crystal & symmetry & case & theory & remark & E$_{vac}$ − E$_{CBM}$ [eV] \\
\hline
Mn$_3$ReO$_6$ & P2$_1$/c & (0 1 0) slab, film 10.5 angstroms in thickness & r2SCAN & not the ground state; doubtful & 4.77 \\
SrAg2Te2 & P-3m1 & (11-20) surface, 6.9 Å film & HSE06 & - & 2.83 \\
ZrF4 & Ccce & sheet, 1 layer & r2SCAN+D3(BJ)-ATM & - & 4.04 \\
In$_3$Al$_2$AsSb$_4$ & C2 & (1 0 0) slab, film 5.0 angstroms in thickness & HISS & - & 3.72 \\